Computed values

HSE06 hybrid DFT run on titanium tin sulfide (TiSnS₄), sheet, keeping the ZrSnS₄ lattice finished: ionization potential (IP) = 7.15 eV
r2SCAN meta-GGA run on zirconium sulfide (ZrS₂), sheet finished: ionization potential (IP) = 6.80 eV
RPBE run on GeAs₂STe₃, sheet, keeping the GeSb₂STe₃ lattice (remark: doubtful) finished: ionization potential (IP) = 5.08 eV
DFT (PBE) run on tungsten molybdenum sulfide (WMoS₄), sheet finished: ionization potential (IP) = 5.85 eV
DFT (PBE) run on BiSbS₃, sheet (remark: doubtful) finished: ionization potential (IP) = 6.13 eV
DFT (PBE) run on GeBiSbTe₄, sheet, uniaxially strained in-plane by -2%, normal to a shortest lattice vector (remark: doubtful) finished: ionization potential (IP) = 5.14 eV
HSE06@PBE run on Al₂TeSe, sheet (remark: doubtful) finished: ionization potential (IP) = 5.55 eV
HSE06@PBE run on GeAsSe, sheet finished: ionization potential (IP) = 6.18 eV
HSE06 hybrid DFT run on GeSSe, sheet, -1.2% uniaxial strain in its plane, at right angles to a shortest lattice vector (remark: doubtful) finished: ionization potential (IP) = 6.05 eV
r2SCAN meta-GGA run on Mg₂SiSe₆S, sheet, under an in-plane biaxial strain of -0.75% (remark: doubtful: the cells may differ in a second way, such as a distortion that only some of them made, so their differences needn't come from the stated change) finished: ionization potential (IP) = 6.20 eV
DFT (PBEsol) run on ZrSSe, sheet finished: ionization potential (IP) = 5.78 eV
TPSS run on lead oxide (PbO), sheet, under an in-plane biaxial strain of +1% finished: ionization potential (IP) = 4.48 eV
PBE0@PBE run on NbSeSBr2, sheet finished: ionization potential (IP) = 5.94 eV
DFT (PBEsol) run on tin bismuth indium telluride (SnBiInTe₄), sheet (remark: doubtful) finished: ionization potential (IP) = 4.78 eV
DFT (PBEsol) run on AsSbS₃, sheet (remark: doubtful) finished: ionization potential (IP) = 5.67 eV
TPSS run on titanium sulfide (TiS₂), sheet finished: ionization potential (IP) = 5.83 eV
PBE+SOC run on tin cadmium oxide (SnCdO₂), sheet (remark: doubtful) finished: ionization potential (IP) = 3.50 eV
r2SCAN meta-GGA run on barium bismuth telluride (BaBi₂Te₄), sheet finished: ionization potential (IP) = 5.97 eV
DFT-LDA run on SnBiSbSe4, sheet (remark: doubtful) finished: ionization potential (IP) = 5.61 eV
DFT (PBE) run on Ge2S3Se, sheet (remark: doubtful) finished: ionization potential (IP) = 5.89 eV
DFT (PBEsol) run on molybdenum sulfide (MoS₃), sheet finished: ionization potential (IP) = 6.10 eV
r2SCAN+rVV10 run on GeSe, sheet, under an in-plane biaxial strain of -1.5% finished: ionization potential (IP) = 4.02 eV
AM05 run on zirconium selenide (ZrSe₂), sheet, keeping the SnSe₂ lattice finished: ionization potential (IP) = 5.66 eV
rVV10 run on GeSb₂Se₂Te₂, sheet, uniaxial strain of +2% in the sheet plane, transverse to the shortest primitive vector, no Poisson relaxation (remark: doubtful) finished: ionization potential (IP) = 4.59 eV